## LuWO4 (P2/c)
r2SCAN+U+rVV10 results
maximum magnetic moment on an individual atom: 0.39 μ_B
saturation magnetisation μ_0M_s: 0.00 T
FM stabilisation energy against the most favourable competing order: -2 meV per magnetic atom